Computed values

According to rev-vdW-DF2//r2SCAN+rVV10, the reaction O-H* + HfCl4 → O-HfCl3* + HCl at a full inhibitor layer of butanethiol (bound by BuSH + OH* → C4H9S* + H2O; 3.8 per nm²), less one molecule per cell, on hydroxylated monoclinic HfO2(-111), with 2.3 terminal OH and 2.3 bridging OH per nm² (1.31 nm² cell) (remark: not checked against measurements; from a constrained structure, not a true saddle) has a transition-state energy relative to the separated reactants of -1.03 eV, an activation barrier from the adsorbed state of 0.62 eV and a change in transition-state energy on inhibition, inhibited minus uninhibited, most favourable site on each surface of 0.93 eV. At the r2SCAN+rVV10 level, the reaction Hf(NMe2)4 → Hf(NMe2)3* + NMe2* (Hf(NMe2)4 = tetrakis(dimethylamido)hafnium) at a full inhibitor layer of butyltrihydroxysilane (bound by Si(nBu)(OH)3 → SiC4H11O3* + ½ H2; 5.4 per nm²), less one molecule per cell, on clean tungsten (110) surface (1.48 nm² cell) (remark: not checked against measurements; from a constrained structure, not a true saddle; the inhibitors move aside, over an unknown barrier; the reference layer relaxed to a lower form) shows a transition-state energy relative to the separated reactants of 4.55 eV, an activation barrier from the adsorbed state of 5.17 eV and a change in transition-state energy on inhibition, inhibited minus uninhibited, most favourable site on each surface of 8.13 eV. According to rev-vdW-DF2//r2SCAN+rVV10, the reaction Cu(hfac)2 → Cu(hfac)* + hfac* (Cu(hfac)2 = bis(hexafluoroacetylacetonato)copper) at a full inhibitor layer of aniline (bound by aniline → C6H6N* + ½ H2; 1.9 per nm²), less one molecule per cell, on clean ruthenium (0001) surface (1.57 nm² cell) (remark: not checked against measurements; from a constrained structure, not a true saddle) has a transition-state energy relative to the separated reactants of -3.56 eV and a change in transition-state energy on inhibition, inhibited minus uninhibited, most favourable site on each surface of 0.21 eV. According to r2SCAN+rVV10, the reaction [C4H9S]* + Ru(EtCp)(NC4H4) → EtCp* + [C4H9S]Ru(NC4H4) (Ru(EtCp)(NC4H4) = (ethylcyclopentadienyl)(pyrrolyl)ruthenium) at a full inhibitor layer of butanethiol (bound by BuSH → C4H9S* + ½ H2; 5.6 per nm²), less one molecule per cell, on bare TiN(100) (1.78 nm² cell) (remark: not checked against measurements; from a constrained structure, not a true saddle; its electronic state is in doubt; the reference layer relaxed to a lower form) has a transition-state energy relative to the separated reactants of 4.07 eV and an activation barrier from the adsorbed state of 4.63 eV.